DFT results

tin-doped c-BN (F-43m) (Sn on 3.12% of B sites, 2.7×10²¹ Sn atoms per cm³), neutral dopants on a regular lattice, r2SCAN cell of the dopant-free crystal, SOC off by HSE06 on r2SCAN geometries (remark: not checked against measurements) => n/N$_D$ 1, calculated energy gap of the pure host crystal 5.785 eV
S-doped BAs (F-43m, 5.7×10²⁰ cm⁻³, 1.56% of As sites substituted), neutral dopants on a regular lattice, r2SCAN cell of the dopant-free crystal, SOC off by HSE06 on r2SCAN geometries (remark: not checked against measurements) => n/N$_D$ 1, calculated energy gap of the pure host crystal 1.821 eV
γ-InSe in space group R3m with Br on 2% of its Se sites, N(Br) = 3.4×10²⁰ cm⁻³, bulk layered solid, neutral supercell doping, In-bonded site (3 neighbors) in the +z half of its layer, frozen undoped r2SCAN+rVV10 lattice, site point group 3m, scalar-relativistic (no SOC) by LAK on r2SCAN+rVV10 geometries (remark: not checked against measurements; another form is close in energy, and other methods may prefer it) => n/N$_D$ 1
Te-doped AlSb (F-43m, 6.25% of Sb sites substituted, 1.1×10²¹ cm⁻³), regular array of uncharged dopant atoms, r2SCAN+rVV10-optimized cell of the undoped host, spin-orbit effects omitted by r²SCAN (remark: not checked against measurements) => n/N$_D$ 1
Zn$_2$SnO$_4$ (P$_{4122}$) with 12.5% of the Zn sites occupied by Al (3.1×10²¹ cm⁻³), periodically repeated neutral dopants, site with 6 O neighbors, r2SCAN lattice constants of the pristine host, no SOC by HSE06 on r2SCAN geometries (remark: not checked against measurements) => n/N$_D$ 1, calculated energy gap of the pure host crystal 3.228 eV
MgZnO$_2$ (Pmc2₁) with 12.5% Ga substitution for Zn (2.6×10²¹ cm⁻³), ordered alloy, periodic dopants in charge state q = 0, undoped lattice parameters from r2SCAN, w/o SOC by HSE06 on r2SCAN geometries (remark: not checked against measurements) => n/N$_D$ 1, calculated energy gap of the pure host crystal 3.845 eV
Zn$_2$SnO$_4$ (P$_{4122}$) with 3.12% of the Zn atoms replaced by Ce (7.7×10²⁰ cm⁻³), periodically repeated neutral dopants, site with 4 O neighbors, r2SCAN lattice constants of the pristine host, no SOC by TASK on r2SCAN geometries (remark: not checked against measurements; the relaxation didn't fully converge; one dopant per cell can't show mixed charge states) => n/N$_D$ 1
α-Ga$_2$O$_3$ (R-3c) with H/(H+O) = 2.08% (1.3×10²¹ cm⁻³), neutral dopants on a regular lattice, r2SCAN cell of the dopant-free crystal, SOC off by HSE06 on r2SCAN geometries (remark: not checked against measurements) => n/N$_D$ 1, calculated energy gap of the pure host crystal 4.616 eV